Computed values

Calculations on CaMg4Ag2 (space group P42/mnm) with r2SCAN yield a hyperbolic spectral bandwidth Δ(ħω) of 0.00 eV and a mean imaginary part of the interband dielectric function from 800 to 2500 nm of 40.